PBEsol on HSE06 geometries run on Ga1 In1 O4 Zn1 (No. 10), oxygen interstitial neighboring substitutional aluminum on the gallium site, Ga and Zn ordered in rows, charge +1, spin 1/2, about Cs symmetry, nucleus: In with 6 O at 2.09 to 2.27 Å, 3.01 Å from the atom with the most spin, mean of 2 alike (remark: the isotropic part lacks core polarization) finished: ¹¹⁵In isotropic hyperfine constant = -48.4 MHz, ¹¹⁵In anisotropic HF coupling A_aniso (A∥ = A_iso + 2A_aniso) = 5.98 MHz
HSE06 run on bixbyite In2O3 (No. 206), indium-site vacancy neighboring substitutional titanium on the indium site, charge -1, spin 1/2, on the In site with 6 O at a mean 2.18 Å and the In site with 6 O at a mean 2.19 Å, about C1 symmetry, nucleus: In with 6 O at 2.10 to 2.27 Å, 2.27 Å from the atom with the most spin (remark: this charge is never the stable one; the isotropic part lacks core polarization) finished: ¹¹⁵In isotropic hyperfine constant = -120 MHz, ¹¹⁵In anisotropic HF coupling A_aniso (A∥ = A_iso + 2A_aniso) = -1.28 MHz